| compound | method | remark | nearest-neighbour distance to P at the preferred adsorption site [angstrom] | perpendicular height over the clean surface's highest atom, in the most favorable site [angstrom] | QTAIM (Bader) charge at the minimum-energy site [e] | abs(μ_spin) on the adatom (Hirshfeld, lowest site) [Bohr magnetons] |
|---|---|---|---|---|---|---|
| Os adatom on bare InP(110) | r2SCAN+rVV10 | a lower site may have been missed; the adatom is metastable, as it's lower once it enters or rearranges the surface | 2.19 | 0.86 | -0.25 | 0.00 |